Computed values

At the r2SCAN+rVV10 level, tetragonal FeRhNi2 (space group I4/mmm) shows a DOS within ~0.4 eV of EF of 0.587 states/eV per atom, a spin polarisation near the Fermi level of -41.11 % and a maximum local spin moment of 3.242 μB.
According to DFT-HSE06, monoclinic Sc4GeAsTe2 (space group P2/m) has a DOS within ~0.4 eV of EF of 0.281 states/eV per atom.
According to rVV10, D022 NbPd3 has a DOS within ~0.4 eV of EF of 0.518 states/eV per atom.
At the DFT-PBEsol level, neutral antisite copper on the silver sublattice in tetragonal NiAgCu2 (space group I4/mmm) (32-atom supercell) shows a DOS within ~0.4 eV of EF of 0.662 states/eV per atom.
At the AM05 level, Sn6Te4Se (space group C2) shows a DOS within ~0.4 eV of EF of 0.391 states/eV per atom.
At the optPBE-vdW level, neutral antisite selenium on the sulfur sublattice (next to 2 Ta and 1 W) in orthorhombic Ta3WS6Se2 (space group Imm2) (24-atom supercell) shows a DOS within ~0.4 eV of EF of 0.520 states/eV per atom.
According to HISS, phosphorus at the boron position in orthorhombic ruthenium diboride (RuB2) (space group Pmmn) (1 of 16 replaced) has a DOS within ~0.4 eV of EF of 0.174 states/eV per atom.
According to r2SCAN+SOC, triclinic Sr3In7Ga4 (space group P-1) has a DOS within ~0.4 eV of EF of 0.324 states/eV per atom.
At the DFT (LDA) level, iodine at the sulfur position in trigonal Zr3SSe4Te (space group P3m1) (1 of 4 replaced) shows a DOS within ~0.4 eV of EF of 0.259 states/eV per atom.
According to r2SCAN+SOC, neutral antisite aluminum on the zirconium sublattice in trigonal Zr3IrRhNiAl3 (space group P3) (27-atom supercell) has a DOS within ~0.4 eV of EF of 0.508 states/eV per atom.
According to DFT (LDA), a neutral Al-on-Si antisite in Co2Al3Si (space group Fd-3m) (24-atom cell) has a DOS within ~0.4 eV of EF of 0.286 states/eV per atom.
According to DFT-r2SCAN, monoclinic ZrCoSi (space group P2_1/m) has a DOS within ~0.4 eV of EF of 0.646 states/eV per atom.
According to DFT-r2SCAN, hafnium at the zirconium position in tetragonal ZrNi2Si2 (space group P4/nmm) (1 of 8 replaced) has a DOS within ~0.4 eV of EF of 0.449 states/eV per atom.
At the DFT-HSE06 level, tungsten at the scandium position (3-fold site) in hexagonal Sc4GaN3 (space group P6_3/mmc) (dopant: W, 3.12%) shows a DOS within ~0.4 eV of EF of 0.154 states/eV per atom.
At the DFT-r2SCAN level, CoMg4 (space group Pm-3m) shows a DOS within ~0.4 eV of EF of 0.519 states/eV per atom, a C11 of 109.0 GPa and a C44 of 2.75 GPa.
At the MVS level, P substituting for S (site 7 of 10) in Ta3NbMoS10 (space group Cm) (1 in 30) (remark: doubtful: the average over energy may be far from the value at the Fermi level itself, and can even change the other way) shows a DOS within ~0.4 eV of EF of 0.501 states/eV per atom.
According to r2SCAN-L, a neutral vacancy on the sulfur sublattice (site 3 of 10) in monoclinic NbW4S10 (space group Cm) (30-atom supercell) has a DOS within ~0.4 eV of EF of 0.272 states/eV per atom.
At the DFT-HSE06 level, a neutral native nitrogen interstitial in monoclinic Ga3NAsSb (space group Cm) (36-atom supercell) shows a DOS within ~0.4 eV of EF of 0.103 states/eV per atom.
At the HSEsol level, orthorhombic Pd8Al7Ga (space group Cmmm) (intermediate defect pair) shows a DOS within ~0.4 eV of EF of 0.283 states/eV per atom.
At the DFT-PBEsol level, ruthenium at the copper position in rhombohedral Nb3Mo3CoCu (space group R3) (1 of 4 replaced) shows a DOS within ~0.4 eV of EF of 1.076 states/eV per atom, a spin polarisation near the Fermi level of 1.35 %, a total magnetization of the cell of 3.917 μB and a maximum local spin moment of 0.713 μB.
According to DFT-r2SCAN, W substituting for Ta in TaFeRhZn (space group F-43m) (1 in 8) has a DOS within ~0.4 eV of EF of 0.436 states/eV per atom.
According to DFT-PBEsol, tetragonal Mg3WRh4 (space group I4/mmm) has a DOS within ~0.4 eV of EF of 0.433 states/eV per atom.
At the MS-PBEl level, monoclinic RuCuO4 (space group P2_1/c) shows a DOS within ~0.4 eV of EF of 0.608 states/eV per atom.
At the DFT-PBEsol level, neutral antisite niobium on the antimony sublattice in monoclinic Nb5GaSb2 (space group C2/c) (32-atom supercell) shows a DOS within ~0.4 eV of EF of 0.654 states/eV per atom.
According to HSE12, monoclinic Mg3YCu8 (space group Cm) has a DOS within ~0.4 eV of EF of 0.360 states/eV per atom.
According to HISS, a neutral interstitial copper atom in tetragonal Al2NP (space group P-4m2) (32-atom supercell) has a DOS within ~0.4 eV of EF of 0.063 states/eV per atom.
According to DFT-r2SCAN, lead at the platinum position in tetragonal Fe2Pt2Ni3 (space group I4/mmm) (1 of 10 replaced) has a DOS within ~0.4 eV of EF of 0.918 states/eV per atom, a spin polarisation near the Fermi level of -64.50 %, a total magnetization of the cell of 43.87 μB and a maximum local spin moment of 3.144 μB.
According to DFT-r2SCAN, tetragonal TaNb5Ir2 (space group P-4m2) has a DOS within ~0.4 eV of EF of 0.660 states/eV per atom.
According to DFT-PBEsol, orthorhombic La4RuZn3 (space group Fmmm) has a DOS within ~0.4 eV of EF of 0.791 states/eV per atom.
According to DFT-r2SCAN, titanium at the zirconium position in rhombohedral ZrNb3Fe8 (space group R3m) (1 of 4 replaced) (remark: doubtful) has a DOS within ~0.4 eV of EF of 0.861 states/eV per atom, a spin polarisation near the Fermi level of 22.56 %, a total magnetization of the cell of 66.52 μB and a maximum local spin moment of 2.571 μB.
According to DFT-PBEsol, tetragonal LaPt2Zn2 (space group I4/mmm) has a DOS within ~0.4 eV of EF of 0.443 states/eV per atom.
According to DFT-r2SCAN, Mg3CdCu6Si2 (space group P3m1) (remark: doubtful) has a DOS within ~0.4 eV of EF of 0.210 states/eV per atom.